Crystal; Symmetry; Case; Method; DOS near EF (about ±0.4 eV) [states/eV per atom]
Mg5Ni; P-62m; neutral Mg_Ni center, 36-atom simulation cell; LDA; 0.402
Pd2AsSe; P2_1/c; neutral Se_i center, 32-atom simulation cell; GGA-PBEsol; 0.472
Ti2TaNbSe8; Cm; -; HSE; 0.280
MgPt5Sn; P4/mmm; neutral Pt-on-Mg antisite, 28-atom cell; GGA-PBEsol; 0.705